DFT results

## monoclinic HfO$_2$, defect pair of substitutional Lu on the Hf site and substitutional Lu on the Hf site, net spin 1 μB at charge +1 and 0 μB at charge 0
r²SCAN + one-dimensional multiphonon theory with HSE06 coupling results
remark: one charge would lose its carrier to a band; the host also self-traps holes; from an extrapolated curve; such values missed their lab check badly, and real capture can be far faster
direct multiphonon capture cross-section at 300 K (hole capture at charge 0): 2e-17 cm²